Calculated properties

Task: estimate the r2SCAN+rVV10 result for TiCu3 [Fm-3m, #225].
Answer: magnetic moment 0.00 Bohr magnetons per atom